With GGA-PBEsol, we obtain for BiNbO₆Pb₂ (Pmm2) (remark: doubtful: it includes the strain energy of another functional's geometry) an enthalpy of formation of -1.65 eV per atom.